Computed values

* monoclinic S5 Sc4 Se1 in C2/m, nitrogen-for-selenium substitution (N_Se): hybrid DFT (HSE06) (remark: further charges may be stable) transition level above valence band (0/-1) 0.03 eV, transition level below conduction band (0/-1) 0.96 eV
* monoclinic HfO2 in P21/c, N on O's site next to interstitial Li: DFT (r2SCAN) (remark: N_O–Li_i(+5) may not be converged) transition level above valence band (+5/+3) 0.48 eV
* rh-In2O3, magnesium-for-indium substitution (Mg_In): r2SCAN with HSE06 band edges (remark: further charges may be stable) transition level above valence band (0/-1) 1.02 eV, transition level below conduction band (0/-1) 1.72 eV
* Hg2GeO4 in Fddd, Hg on Ge's site: hybrid DFT (HSE06) transition level above valence band (-1/-2) 1.64 eV, transition level below conduction band (-1/-2) 0.64 eV
* trigonal Al3 Ge2 O14 Sb1 Sr3 in P321, hydrogen interstitial defect (H_i): hybrid DFT (HSE06) transition level above valence band (+1/-1) 4.13 eV, transition level below conduction band (+1/-1) 1.34 eV
* rhombohedral Cd1 O6 Rb2 Se2 in R-3m, cadmium interstitial (Cd_i): r2SCAN with HSE06 band edges (remark: further charges may be stable) transition level above valence band (+2/0) 2.73 eV, transition level below conduction band (+2/0) 2.72 eV
* BaNdGaO4 in P212121, Ba vacancy: DD-RSH-CAM (remark: further charges may be stable; 4f levels left out) transition level above valence band (+2/0) 1.46 eV, transition level below conduction band (+2/0) 5.29 eV, transition level above valence band (0/-2) 2.29 eV, transition level below conduction band (0/-2) 4.46 eV
* monoclinic Ba1 O9 Te1 W2 in P21, hydrogen interstitial defect (H_i): hybrid DFT (HSE06) transition level above valence band (+1/0) 3.53 eV, transition level below conduction band (+1/0) 1.08 eV, transition level above valence band (0/-1) 3.76 eV, transition level below conduction band (0/-1) 0.85 eV
* moganite (SiO2) in C2/c, arsenic-for-silicon substitution (As_Si), site 8f at 0.17 0.25 0.15: r2SCAN with HSE06 band edges transition level above valence band (+1/0) 4.23 eV, transition level below conduction band (+1/0) 3.54 eV, transition level above valence band (0/-1) 4.53 eV, transition level below conduction band (0/-1) 3.24 eV
* diamond cubic Si, substitutional gold (Au_Si): DFT (r2SCAN) transition level above valence band (+1/0) 0.08 eV, transition level above valence band (0/-1) 0.52 eV [experiment: Si (Fd-3m): defect level above the valence band = 0.35 eV (for Au, donor level), defect level above the valence band = 0.61 eV (for Au, acceptor, substitutional)]
* YAP (YAlO3), aluminum antisite on the yttrium site (Al_Y): hybrid DFT (HSE06) (remark: further charges may be stable) transition level above valence band (+2/0) 0.85 eV, transition level below conduction band (+2/0) 6.58 eV, transition level above valence band (0/-2) 6.11 eV, transition level below conduction band (0/-2) 1.32 eV
* orthorhombic Mg1 Se2 Zn1 in Pmc21, selenium interstitial (Se_i): r2SCAN+rVV10 with HSE06 band edges (remark: further charges may be stable) transition level above valence band (0/-2) 2.72 eV, transition level below conduction band (0/-2) 0.28 eV
* chalcopyrite CdSiSb2, antimony monovacancy (V_Sb): r2SCAN+rVV10 with HSE06 band edges (remark: further charges may be stable) transition level above valence band (0/-1) 0.01 eV, transition level below conduction band (0/-1) 0.93 eV, transition level above valence band (-1/-2) 0.82 eV, transition level below conduction band (-1/-2) 0.12 eV
* monoclinic O9 V2 Zn4 in P21, fluorine-for-oxygen substitution (F_O), site 2a at 0.01 0.18 0.08: hybrid DFT (HSE06) transition level above valence band (+1/0) 2.58 eV, transition level below conduction band (+1/0) 1.41 eV
* Sr2ZnS3 in Pnma, N on S's site, site 4c at 0.01 0.25 0.4: hybrid DFT (HSE06) transition level above valence band (+3/+2) 0.20 eV, transition level below conduction band (+3/+2) 3.18 eV, transition level above valence band (0/-1) 1.31 eV, transition level below conduction band (0/-1) 2.07 eV
* tetragonal Cd1 Mg1 P4 Si2 in I-4, aluminum-for-silicon substitution (Al_Si), site 2d at 0 0.5 0.75: hybrid DFT (HSE06) (remark: further charges may be stable) transition level above valence band (+1/-1) 0.36 eV, transition level below conduction band (+1/-1) 1.75 eV
* orthorhombic Cd1 Cl3 Rb1 in Pnma, manganese-for-cadmium substitution (Mn_Cd): hybrid DFT (HSE06) transition level above valence band (+2/+1) 0.06 eV, transition level below conduction band (+2/+1) 5.06 eV, transition level above valence band (+1/0) 1.07 eV, transition level below conduction band (+1/0) 4.04 eV
* orthorhombic Ag2 Ge1 O3 in P212121, hydrogen interstitial defect (H_i): hybrid DFT (HSE06) transition level above valence band (+1/0) 1.23 eV, transition level below conduction band (+1/0) 0.09 eV
* scheelite-type ZrSiO4, silicon monovacancy (V_Si): r2SCAN with HSE06 band edges (remark: further charges may be stable) transition level above valence band (+3/+2) 0.63 eV, transition level below conduction band (+3/+2) 5.35 eV, transition level above valence band (+2/+1) 1.33 eV, transition level below conduction band (+2/+1) 4.65 eV, transition level above valence band (+1/-1) 1.85 eV, transition level below conduction band (+1/-1) 4.13 eV
* orthorhombic Al1 K2 Li1 P2 in Ibam, aluminum antisite on the lithium site (Al_Li): r2SCAN with HSE06 band edges transition level above valence band (+2/+1) 1.86 eV, transition level below conduction band (+2/+1) 0.79 eV, transition level above valence band (+1/0) 2.33 eV, transition level below conduction band (+1/0) 0.32 eV
* tetragonal Ge1 In2 Se1 in I-42d, selenium antisite on the germanium site (Se_Ge): r2SCAN+rVV10 with HSE06 band edges (remark: further charges may be stable) transition level above valence band (+2/+1) 0.48 eV, transition level below conduction band (+2/+1) 0.01 eV, transition level above valence band (+1/0) 0.48 eV, transition level below conduction band (+1/0) 0.00 eV
* 2H-AlN, lithium-for-aluminum substitution (Li_Al): hybrid DFT (HSE06) transition level above valence band (+1/0) 0.48 eV, transition level below conduction band (+1/0) 5.12 eV, transition level above valence band (0/-1) 1.10 eV, transition level below conduction band (0/-1) 4.50 eV, transition level above valence band (-1/-2) 1.81 eV, transition level below conduction band (-1/-2) 3.79 eV
* orthorhombic O3 Rh2 in Pbcn, fluorine-for-oxygen substitution (F_O), site 4c at 0 0.55 0.25: r2SCAN with HSE06 band edges transition level above valence band (+1/0) 2.48 eV, transition level below conduction band (+1/0) 0.06 eV
* Cu2Al2Se3S in C2, Si on Al's site: DD-RSH-CAM (remark: further charges may be stable) transition level above valence band (+1/-1) 2.44 eV, transition level below conduction band (+1/-1) 0.77 eV
* triclinic Ba4 N4 Ti1 in P-1, barium interstitial (Ba_i): r2SCAN with HSE06 band edges (remark: further charges may be stable) transition level above valence band (+2/+1) 0.99 eV, transition level below conduction band (+2/+1) 0.68 eV
* Pb2B2O5 in P1, C on O's site, site 1a at 0.9 0.43 0.41: r2SCAN with HSE06 band edges (remark: further charges may be stable) transition level above valence band (+4/+3) 1.60 eV, transition level below conduction band (+4/+3) 2.17 eV, transition level above valence band (+3/+1) 2.10 eV, transition level below conduction band (+3/+1) 1.66 eV, transition level above valence band (+1/0) 2.26 eV, transition level below conduction band (+1/0) 1.51 eV
* tetragonal Br1 O1 Pr1 in P4/nmm, praseodymium interstitial (Pr_i): hybrid DFT (HSE06) (remark: 4f levels left out) transition level above valence band (0/-1) 4.75 eV, transition level below conduction band (0/-1) 0.78 eV, transition level above valence band (-1/-2) 5.35 eV, transition level below conduction band (-1/-2) 0.18 eV
* zinc-blende ZnS, sodium-vacancy pair (Na_Zn–V_Zn): DFT (r2SCAN) (remark: Na_Zn–v_Zn can rearrange into a lower defect) transition level above valence band (-1/-3) 1.29 eV
* orthorhombic LaYO3 in Pnma, magnesium-for-yttrium substitution (Mg_Y): hybrid DFT (HSE06) transition level above valence band (+2/+1) 0.53 eV, transition level below conduction band (+2/+1) 5.80 eV, transition level above valence band (+1/-1) 1.10 eV, transition level below conduction band (+1/-1) 5.23 eV
* orthorhombic Ca3 In1 P3 in Pnma, indium interstitial (In_i): r2SCAN with HSE06 band edges transition level above valence band (+1/0) 1.43 eV, transition level below conduction band (+1/0) 0.24 eV, transition level above valence band (-2/-3) 1.53 eV, transition level below conduction band (-2/-3) 0.15 eV
* C-type Y2O3, silicon-silicon pair (Si_Y–Si_Y): PBE0 (remark: the host may rearrange around Si_Y–Si_Y(+4)) transition level above valence band (+4/+3) 0.76 eV
* monoclinic Hg1 Mg2 Te3 in Cc, tellurium monovacancy (V_Te), site 4a at 0.37 0.09 0.12: DD-RSH-CAM (remark: further charges may be stable) transition level above valence band (+2/0) 1.30 eV, transition level below conduction band (+2/0) 1.26 eV